Crystal	Symmetry	Theory	Result
Mg2RhPt9	No. 123	DFT (r2SCAN)	nearest neighbours (Mg–Pt) 2.76 Å; nearest neighbours (Pt–Pt) 2.77 Å; nearest neighbours (Rh–Pt) 2.77 Å
Sc4GaS2	No. 63	DFT (r2SCAN)	nearest neighbours (Sc–S) 2.52 Å; nearest neighbours (Sc–Ga) 2.77 Å
CaCu3Ga2Ru2O12	No. 201	DFT (r2SCAN)	nearest neighbours (Cu–O) 1.93 Å; nearest neighbours (Ru–O) 1.95 Å; nearest neighbours (Ga–O) 1.97 Å; nearest neighbours (Ca–O) 2.60 Å
BrF5	No. 36	r2SCAN+rVV10	nearest neighbours (Br–F) 1.72 Å
Fr5KH6	No. 12	r2SCAN+rVV10	nearest neighbours (K–H) 2.92 Å; nearest neighbours (Fr–H) 3.13 Å
C4H10CdCl4F6N2	C2/c	r2SCAN+rVV10	nearest neighbours (N–H) 1.04 Å; nearest neighbours (H–C) 1.09 Å; nearest neighbours (C–F) 1.34 Å; nearest neighbours (H–Cl) 2.11 Å; nearest neighbours (Cd–Cl) 2.57 Å
BaTbNpO6	P-31c	DFT (r2SCAN)	nearest neighbours (Np–O) 2.02 Å; nearest neighbours (Tb–O) 2.27 Å; nearest neighbours (Ba–O) 2.73 Å
KRe7O17(PO4)2	Cm	DFT (r2SCAN)	nearest neighbours (P–O) 1.52 Å; nearest neighbours (Re–O) 1.80 Å; nearest neighbours (K–O) 2.60 Å
TlSrPuBr6	No. 163	r2SCAN+U	nearest neighbours (Pu–Br) 2.89 Å; nearest neighbours (Sr–Br) 3.05 Å; nearest neighbours (Tl–Br) 3.35 Å
La8CuZn2	No. 12	DFT (r2SCAN)	nearest neighbours (La–Zn) 3.07 Å; nearest neighbours (La–Cu) 3.09 Å
Ag2IF	Cmce	r2SCAN+rVV10	nearest neighbours (Ag–F) 2.33 Å; nearest neighbours (Ag–I) 2.97 Å
KAu4In2	No. 140	DFT (r2SCAN)	nearest neighbours (Au–Au) 2.78 Å; nearest neighbours (Au–In) 2.82 Å; nearest neighbours (K–Au) 3.40 Å
Pd6AlSn2	P-62m	DFT (r2SCAN)	nearest neighbours (Pd–Al) 2.48 Å; nearest neighbours (Pd–Sn) 2.66 Å
CdFeI4	No. 82	r2SCAN+U+rVV10	nearest neighbours (Fe–I) 2.66 Å; nearest neighbours (Cd–I) 2.80 Å
MnTa2Se6	No. 12	r2SCAN+rVV10	nearest neighbours (Mn–Se) 2.50 Å; nearest neighbours (Ta–Se) 2.58 Å
TlAl(BO3)2	No. 148	DFT (r2SCAN)	nearest neighbours (B–O) 1.37 Å; nearest neighbours (Al–O) 1.91 Å; nearest neighbours (Tl–O) 2.28 Å
Ta3Ga2C	No. 213	DFT (r2SCAN)	nearest neighbours (Ta–C) 2.20 Å; nearest neighbours (Ga–Ga) 2.61 Å
C16H30CrO4P2	No. 2	r2SCAN+rVV10	nearest neighbours (H–C) 1.09 Å; nearest neighbours (C–O) 1.16 Å; nearest neighbours (C–P) 1.84 Å; nearest neighbours (Cr–C) 1.86 Å
Ag3S2	No. 43	DFT (r2SCAN)	nearest neighbours (Ag–S) 2.48 Å
HfPtCu	Cmcm	DFT (r2SCAN)	nearest neighbours (Cu–Cu) 2.56 Å; nearest neighbours (Pt–Cu) 2.66 Å; nearest neighbours (Hf–Pt) 2.71 Å
Li2BaHfCl8	No. 12	r2SCAN+rVV10	nearest neighbours (Li–Cl) 2.34 Å; nearest neighbours (Hf–Cl) 2.41 Å; nearest neighbours (Ba–Cl) 2.99 Å
Zr2AtCl5	Amm2	r2SCAN+rVV10	nearest neighbours (Zr–Cl) 2.53 Å; nearest neighbours (Zr–At) 2.99 Å
YAcO2Se	No. 99	DFT (r2SCAN)	nearest neighbours (Y–O) 2.23 Å; nearest neighbours (Ac–O) 2.54 Å; nearest neighbours (Y–Se) 2.80 Å
Y2CuZn3Al4	P-4m2	DFT (r2SCAN)	nearest neighbours (Zn–Al) 2.43 Å; nearest neighbours (Cu–Al) 2.46 Å; nearest neighbours (Y–Zn) 3.15 Å
Pb2Cu10O4(SeO3)4Cl7	No. 8	r2SCAN+U+rVV10	nearest neighbours (Se–O) 1.69 Å; nearest neighbours (Cu–O) 1.87 Å; nearest neighbours (Cu–Cl) 2.11 Å; nearest neighbours (Pb–O) 2.38 Å
Rb6H2I3Br	No. 12	r2SCAN+rVV10	nearest neighbours (Rb–H) 3.17 Å; nearest neighbours (Rb–Br) 3.38 Å; nearest neighbours (Rb–I) 3.51 Å
La4Au5Zn3	No. 6	DFT (r2SCAN)	nearest neighbours (Au–Zn) 2.60 Å; nearest neighbours (Au–Au) 2.81 Å; nearest neighbours (La–Au) 3.15 Å; nearest neighbours (La–Zn) 3.19 Å
Y4Ni2In5	P2/m	DFT (r2SCAN)	nearest neighbours (Ni–Ni) 2.61 Å; nearest neighbours (Y–Ni) 2.80 Å; nearest neighbours (Ni–In) 2.83 Å; nearest neighbours (In–In) 2.98 Å
Y6GaAl5	Cmmm	DFT (r2SCAN)	nearest neighbours (Y–Al) 3.09 Å; nearest neighbours (Y–Ga) 3.09 Å
C12H14N4O4Zn	No. 15	r2SCAN+rVV10	nearest neighbours (C–H) 1.08 Å; nearest neighbours (C–O) 1.25 Å; nearest neighbours (C–N) 1.32 Å; nearest neighbours (Zn–N) 2.09 Å
Fr2RbGdCl6	No. 225	r2SCAN+rVV10	nearest neighbours (Gd–Cl) 2.65 Å; nearest neighbours (Rb–Cl) 3.05 Å; nearest neighbours (Fr–Cl) 4.03 Å
Fr2LiTaS4	No. 70	r2SCAN+rVV10	nearest neighbours (Ta–S) 2.27 Å; nearest neighbours (Li–S) 2.42 Å; nearest neighbours (Fr–S) 3.65 Å